Calculated properties

According to DFT-r2SCAN, N6 Nd3 Ta2 (No. 139) has a mean atomic volume of 14.7 A^3/atom.